First-principles data

Task: estimate the r²SCAN+D3(BJ) result for Zn2TeCl2 (space group C2/m) (remark: doubtful: the cells may differ in a second way, such as a distortion that only some of them made, so their differences needn't come from the stated change).
Answer: mean distance to the nearest neighbour 2.428 Å